Calculated properties

Crystal; Symmetry; Theory; Static εr
YSc2InN4; R3m; DFT-PBEsol; 50.5